interstitial F in amorphous Ga-Zn oxide (Ga:Zn = 2:1), Fermi level at the conduction band minimum, against ½F2 by HISS (remark: a learned potential made the glass; not checked against measurements) => σ of the defect formation energy E^f over all sampled sites for q = -1 0.37 eV
an O vacancy in amorphous In-Al oxide (In:Al = 2:1), Fermi level at the conduction band minimum, against ½O2 by HISS (remark: a learned potential made the glass; not checked against measurements; some of its traps are shallow in r2SCAN, and may ionise in a larger cell) => σ of the defect formation energy E^f over all sampled sites for q = 0 0.62 eV